Crystal, Functional, Length of the breaking C-H bond in the transition state [Å], TS imaginary mode frequency with a frozen slab (absolute value) [cm⁻¹], net Bader charge of the adsorbate at the transition state [e], Zero-point vibrational energy correction to the forward reaction barrier [eV]
the reaction CH3CH(CH3)NCHCNC(CH2)CH3* → CH3CH(CH2)NCHCNC(CH2)CH3* + H* on Ni-terminated δ-Ni2Si(100) (axes b < a < c), rev-vdW-DF2, 1.64, 865, -1.11, -0.15